Calculated properties

Calculations on monoclinic Sr₃IrO₆ (P2₁/c) with r²SCAN+rVV10 yield a highest magnetic moment on any atom of 1.19 μB, a volume magnetization μ_0M of 0.00 T and an energy of the lowest non-ferromagnetic order relative to the ferromagnetic state of -29 meV per magnetic atom. With r²SCAN, we obtain for cubic MnNiBi (F4̄3m) a mean atomic volume of 19 A^3/atom. With r²SCAN, we obtain for YMn8Fe4 (Cm) a mean atomic volume of 14 A^3/atom. Calculations on monoclinic Rb₂Pb₂Se₃ (C2/c) with r²SCAN+rVV10 yield a density ρ of 5.71 g/cm³, a decomposition energy (negative if stable) of -9 meV per atom and an energy of cohesion of 3.23 eV atom⁻¹.